Computed values

| crystal | space group | theory | result |
|---|---|---|---|
| BiPtSbO6 | P-31c, No. 163 | r²SCAN | root-mean-square displacement of oxygen along the c axis at 298 K 0.091 Å; O RMS displacement ⊥ c at 298 K 0.082 Å |
| Zn3As2O6 (zinc orthoarsenite) | Pbam, No. 55 | r²SCAN | rms displacement of O along the a axis at 298 K 0.135 Å; RMS atomic displacement (O, b axis, 298 K) 0.125 Å; root-mean-square displacement of oxygen along the c axis at 298 K 0.117 Å |
| TeSe2 | C2, No. 5 | r2SCAN+rVV10 | rms displacement of Te along the a axis at 298 K 0.141 Å; RMS atomic displacement (Te, b axis, 298 K) 0.138 Å; root-mean-square displacement of tellurium along the c axis at 298 K 0.119 Å; rms displacement of Se along the a axis at 298 K 0.158 Å; RMS atomic displacement (Se, b axis, 298 K) 0.141 Å; root-mean-square displacement of selenium along the c axis at 298 K 0.120 Å |
| Na6Be8O11 | P-1, No. 2 | r²SCAN | rms displacement of Na along the a axis at 298 K 0.123 Å; RMS atomic displacement (Na, b axis, 298 K) 0.131 Å; root-mean-square displacement of sodium along the c axis at 298 K 0.149 Å; rms displacement of Be along the a axis at 298 K 0.094 Å; RMS atomic displacement (Be, b axis, 298 K) 0.082 Å; root-mean-square displacement of beryllium along the c axis at 298 K 0.095 Å |